Q: What does EAM (force field) give for FeAg₅PdCu₂ (space group Fmm2)?
A: The S-wave velocity of the polycrystalline material is 1.962 km s⁻¹ and the Debye temperature ΘD from the average sound velocity is 264.5 K.

Task: estimate the MACE-MPA-0 (machine-learned potential) result for YBi₃C₆N₁₂ (space group R3).
Answer: S-wave velocity of the polycrystalline material 2.038 km s⁻¹ and Debye temperature ΘD from the average sound velocity 265.7 K

Q: What does PET-OMat-S (machine-learned potential) give for CoPtIr₂Ge₂Si₆ (space group Pm)?
A: The S-wave velocity of the polycrystalline material is 1.677 km s⁻¹ and the Debye temperature ΘD from the average sound velocity is 226.6 K.

Task: estimate the DFT-PBEsol result for MgIn2SeSTe2 (space group P1).
Answer: S-wave velocity of the polycrystalline material 1.694 km s⁻¹ and Debye temperature ΘD from the average sound velocity 179.8 K

Q: What does PET-OMAD-S (machine-learned potential) give for La2YIn3Se6 (space group C2/m)?
A: The S-wave velocity of the polycrystalline material is 1.653 km s⁻¹ and the Debye temperature ΘD from the average sound velocity is 179.4 K.

Task: estimate the MACE-MPA-0 (machine-learned potential) result for Ag6AsPO8 (space group R3).
Answer: S-wave velocity of the polycrystalline material 1.332 km s⁻¹ and Debye temperature ΘD from the average sound velocity 182.4 K

Q: What does PET-OMat-S (machine-learned potential) give for Sc₄SbTeS₃ (space group Cm)?
A: The S-wave velocity of the polycrystalline material is 2.977 km s⁻¹ and the Debye temperature ΘD from the average sound velocity is 345.8 K.

Q: What does PET-OMAD-S (machine-learned potential) give for Hf₃Zr₃C₂P₂ (space group Cm)?
A: The S-wave velocity of the polycrystalline material is 3.310 km s⁻¹ and the Debye temperature ΘD from the average sound velocity is 434.8 K.